{"formula": "RuRh2Pt", "sg": "I4/mmm, no. 139", "xc": "PBEsol", "θ_D from the mean sound velocity [K]": 479.1}